Task: estimate the r2SCAN+D3(BJ)-ATM result for a neutral Ti vacancy defect (site 3 of 3) in In6 Ti5 (Immm, no. 71) (titanium-rich, 33 atoms/cell).
Answer: defect formation energy 1.6 eV